Compound	Symmetry	System	Functional	Remark	Substitutional energy [eV]
sodium selenide (NaSe2)	No. 122	substitutional Te on the Se site (4-fold site), 1 in 32	LDA	doubtful: it includes the strain energy of another functional's geometry	0.3
CsK2ScP2O8	No. 164	substitutional Na on the K site, 1 in 4	PBEsol	-	0.5